First-principles data

At the transition-state theory on HSE06-D3(BJ)//r2SCAN+rVV10 level, pinacolborane adsorbed on amorphous Si3N4 with surface densities of 4.3 NH2 and 4.3 NH per nm² (supercell area 1.16 nm², p_gas = 10 Pa) (remark: not checked against measurements; one patch of a glass that a learned potential made; the slab has a lower form) shows a log10 of the equilibrium fractional coverage by the intact molecule, ignoring reactions (250 °C) of -5.3.
At the transition-state theory on optB88-vdW//r2SCAN+rVV10 level, trimethylaluminium adsorbed on a full inhibitor layer of aniline (bound by aniline + OH* → C6H6N* + H2O; 4.5 per nm²), less one molecule per cell, on amorphous Al2O3 with 7.2 OH/nm² (supercell area 1.11 nm², p_gas = 10 Pa) (remark: not checked against measurements; one patch of a glass that a learned potential made; the slab has a lower form; with estimated vibrations) shows a log10 of the equilibrium fractional coverage by the intact molecule, ignoring reactions (250 °C) of -2.2.
According to transition-state theory on r2SCAN+rVV10, bis(ethylcyclopentadienyl)ruthenium adsorbed on a full inhibitor layer of octylphosphonic acid (bound by OctPO3H2 + OH* → PC8H18O3* + H2O; 0.7 per nm²) on SiOCH, modeled as methylated amorphous SiO2 with 2.8 Si-CH3 and 1.4 OH per nm² (supercell area 1.45 nm², p_gas = 10 Pa) (remark: not checked against measurements; one patch of a glass that a learned potential made; the slab may have a lower form; with estimated vibrations) has a log10 of the equilibrium fractional coverage by the intact molecule, ignoring reactions (250 °C) of -6.6.
According to transition-state theory on r2SCAN+rVV10, Mo(CO)6 adsorbed on a full inhibitor layer of N,N-dimethylaniline (bound by PhNMe2 → C8H10N* + ½ H2; 2.0 per nm²) on W(110) (clean surface) (supercell area 1.48 nm², p_gas = 10 Pa) (remark: not checked against measurements; with estimated vibrations) has a log10 of the equilibrium fractional coverage by the intact molecule, ignoring reactions (250 °C) of -9.8.